{"formula": "the reaction AlHCl2* → AlHCl* + Cl* on Al-terminated NiAl(100)", "xc": "optB88-vdW//rev-vdW-DF2", "remark": "this method puts whole depositions too far uphill", "ΔE of reaction with adsorbates at infinite separation [eV]": -0.21}
{"formula": "single oxygen vacancy with an added NH unit near the amorphous Al2O3/amorphous InGaZnO4 heterointerface", "case": "6.4 Å into the a-InGaZnO4 from interface 1", "xc": "DFT (r2SCAN)", "remark": "one site in one model; the defect moves or rebonds away from this site; a lower structure may be missing; the passivant doesn't stay bonded at the defect; includes a wider rearrangement of the stack; an unsure charge correction; its depth differs with its charge; not checked against measurements", "ΔE of passivation exchanging atoms with molecular N2 and H2 (negative means exothermic), E_F = midgap of amorphous InGaZnO4 [eV]": 1.02, "ΔE_rxn for passivation from NH3 releasing H2 (exothermic negative), at mid-gap E_F of amorphous InGaZnO4 [eV]": 2.01}
{"formula": "[Sc(C2H4NO2)2(H2O)3]⁺(aq)", "case": "capped octahedral, singlet, ligand bound by 2 amine N and 2 carboxyl O; ligand, in any protonation state: glycinate", "xc": "ωB97M-V/SMD//B3LYP-D4 with no outer waters", "ligand carboxyl O–Sc Wiberg bond order": 0.47, "Sc–ligand Wiberg bond order (amine N donor)": 0.33, "lowest Sc–O(H2O) WBI": 0.30, "maximum Sc–OH₂ Wiberg bond index": 0.32}
{"formula": "hydroxylated α-Al2O3(0001), with 15.3 bridging OH per nm²", "case": "C atom (bonded to 3 H and N; one of 4 alike) of intact adsorbed Zr(NEtMe)4, coverage 0.73 per nm²", "xc": "r²SCAN ΔSCF on r²SCAN+rVV10 geometries", "remark": "not checked against measurements", "C 1s BE shift relative to the average over 4 C atoms with 3 H and one N neighbor in free Zr(NEtMe)4 molecules [eV]": -1.06, "initial-state part of the C 1s shift (relative to C bonded to 3 H and N in gaseous Zr(NEtMe)4, a mean over 4 such atoms) [eV]": -0.21, "final-state (screening) part of the C 1s shift (relative to C bonded to 3 H and N in gaseous Zr(NEtMe)4, a mean over 4 such atoms) [eV]": -0.85}